ScHfPt4Ga2 (P-6m2) | DFT (r2SCAN) | second-order elastic constant C11: 276 GPa | second-order elastic constant C12: 160 GPa | second-order elastic constant C13: 119 GPa | second-order elastic constant C33: 278 GPa | second-order elastic constant C44: 53.7 GPa
wurtzite GaN (P63mc) | DFT (r2SCAN) | second-order elastic constant C11: 363 GPa | second-order elastic constant C12: 133 GPa | second-order elastic constant C13: 95.0 GPa | second-order elastic constant C33: 401 GPa | second-order elastic constant C44: 98.0 GPa [experiment: C11 390 GPa (298 K), C12 145 GPa (wurtzite), C13 106 GPa (wurtzite), C33 379 GPa (wurtzite), C44 101 GPa (wurtzite)]